[r2SCAN meta-GGA] CaPd2Al9 (space group No. 141) (remark: metallic, and in good metals electrons carry most of the heat): ratio of bulk modulus to shear modulus = 3.09, longitudinal speed of sound = 5.85 km/s, S-wave velocity VS = 2.78 km/s, Debye velocity = 3.13 km/s, Debye temperature (ΘD) = 362 K, glass limit of κ_lat = 0.96 W/mK
[r2SCAN meta-GGA] VMnRhIr (space group No. 47) (remark: metallic, and in good metals electrons carry most of the heat): ratio of bulk modulus to shear modulus = 1.95, longitudinal speed of sound = 5.34 km/s, S-wave velocity VS = 2.95 km/s, Debye velocity = 3.29 km/s, Debye temperature (ΘD) = 410 K, glass limit of κ_lat = 1.1 W/mK
[r2SCAN meta-GGA] Sr2Ir4Ge3Sb (space group No. 115) (remark: metallic, and in good metals electrons carry most of the heat): ratio of bulk modulus to shear modulus = 2.77, longitudinal speed of sound = 4.26 km/s, S-wave velocity VS = 2.10 km/s, Debye velocity = 2.36 km/s, Debye temperature (ΘD) = 261 K, glass limit of κ_lat = 0.65 W/mK
[r2SCAN meta-GGA] Sc3CuS (space group No. 63) (remark: metallic, and in good metals electrons carry most of the heat): ratio of bulk modulus to shear modulus = 1.97, longitudinal speed of sound = 6.06 km/s, S-wave velocity VS = 3.34 km/s, Debye velocity = 3.72 km/s, Debye temperature (ΘD) = 412 K, glass limit of κ_lat = 0.98 W/mK